hybrid DFT (HSE06) predicts that the point defect Ge_In in Li2InAlSe4 [I-42m, tetragonal] (1/4 substitution) (remark: doubtful) has a net spin magnetic moment per cell of 0.500 μ_B and a largest atomic spin magnetic moment of 0.095 μ_B.

DFT-PBEsol predicts that the (10-11) surface plane of Au2AgSn4 [R-3m, rhombohedral] (film 3.9 angstroms in thickness) has a vacuum work function of 4.38 eV.

DFT (r2SCAN) gives the (11-20) surface plane of CaCuAs [P-6m2, hexagonal] (film 4.1 angstroms in thickness) an EA of 3.04 eV.

hybrid DFT (HSE06) predicts that the neutral point defect N_i in ScZr6N8 [Fm-3m, cubic] (relative to the pure elements, supercell of 30 atoms) (remark: doubtful: it includes the strain energy of another functional's geometry) has a defect formation enthalpy ΔHf of 3.46 eV.

DFT (r2SCAN) predicts that a neutral H interstitial in Zr3B4 [Immm] (35-atom cell) has a greatest distance moved by any host atom of 0.038 Å.

HISS predicts that the (110) surface plane of FeCoAl2 [Fm-3m, cubic] (film 4.0 angstroms in thickness) (remark: doubtful) has a vacuum work function of 4.54 eV.

SOGGA predicts that a (100) film of LaAu2ZnAl (about 8 Å thick) has a DOS within ~0.2 eV of EF of 0.702 states/eV per atom.

rev-vdW-DF2 predicts that the (001) surface of Ta2WGe6 [C222] (6.7 Å film) (remark: doubtful: it includes the strain energy of another functional's geometry) has a specific surface energy of 1.81 J m-2.

SevenNet-l3i5 (machine-learned potential) gives the (010) surface plane of ZrVS4 [Pc, monoclinic] (film 18.1 angstroms in thickness) a specific surface energy of 0.74 J m-2.

DFT (LDA) predicts that AgPbSeF [P4/nmm, tetragonal] (remark: doubtful: it includes the strain energy of another functional's geometry) has a formation energy of -1.10 eV/atom.

hybrid DFT (HSE06) predicts that the (11-20) surface plane of Ga5P2Sb3 [R3m, rhombohedral] (film 8.3 angstroms in thickness) has an EA of 3.78 eV.

hybrid DFT (HSE06) gives the point defect Cu_Co (14-fold site) in Co6Al5Ge [Cmmm, orthorhombic] (5.56% Cu substitution) a DOS within ~0.4 eV of EF of 0.272 states/eV per atom, a spin polarisation near the Fermi level of 2.80 %, a net spin magnetic moment per cell of 12.1 μ_B and a largest atomic spin magnetic moment of 1.097 μ_B.

vdW-DF-cx predicts that the (100) surface plane of CaNiSiGe2 [I4mm, tetragonal] (film 8.4 angstroms in thickness) (remark: doubtful: it includes the strain energy of another functional's geometry) has a specific surface energy of 1.07 J m-2.

HISS gives the (110) surface of Ta3Nb4Rh [P4/mmm] (11.5 Å film) a theoretical bandgap energy of 0.00 eV.

DFT (LDA) gives Sn3Ge5Se8 [Cm, monoclinic] (remark: doubtful: it includes the strain energy of another functional's geometry) a formation energy of -0.28 eV/atom.

DFT (r2SCAN) predicts that Mg3Se2Te [Cc] has a theoretical largest gap near EF of 2.969 eV and a theoretical gap between the highest occupied and lowest unoccupied levels of 2.969 eV.